Within DFT (LDA), the indium scandium zinc oxide InScZnO₄ [R3m] (at 8 GPa) is found to have a length of lattice vector a of 3.332 Å, a c of 25.58 Å, a theoretical density of 5.857 g/cm³, a nearest-neighbor distance averaged over all atoms of 1.980 Å, a min. Zn–1NN distance of 1.920 Å and a distance from Zn to its farthest first-shell neighbor of 1.980 Å.

TiNiSi2 [P4/mmm] (+2% biaxial strain in the (001) plane) was studied in DFT-PBEsol, where its length of lattice vector a equals 3.852 Å, its c equals 3.441 Å, its theoretical density equals 5.293 g/cm³, its nearest-neighbor distance averaged over all atoms equals 2.583 Å, its min. Si–1NN distance equals 2.583 Å and its distance from Si to its farthest first-shell neighbor equals 2.724 Å.

Within DFT-PBEsol, the strontium aluminum niobium oxide Sr₃AlNbO₇ [I4mm] is found to have a length of lattice vector a of 3.898 Å, a c of 20.54 Å, a theoretical density of 5.266 g/cm³ and a nearest-neighbor distance averaged over all atoms of 2.072 Å.

Within DFT-PBEsol, the nickel zinc germanide Ni₃Zn₃Ge₂ [Pm] (+1% biaxial strain in the (001) plane) is found to have a length of lattice vector a of 4.477 Å, a unit cell dimension b of 4.246 Å, a c of 5.297 Å, a theoretical density of 8.535 g/cm³, a nearest-neighbor distance averaged over all atoms of 2.511 Å and a min. Ni–1NN distance of 2.505 Å.